r²SCAN with HSE06 band edges run on Li2CdSiS4 (#31), point defect Mg(Li), under the most favorable growth conditions for the defect (remark: further charges may be stable) finished: energy of defect formation with the Fermi level at the gap centre = 0.06 eV
r2SCAN run on (100) MgHfF6 surface (#225), terminated by half a plane of F over MgHfF4, from the bulk band edges finished: conduction band minimum below the vacuum level = 2.43 eV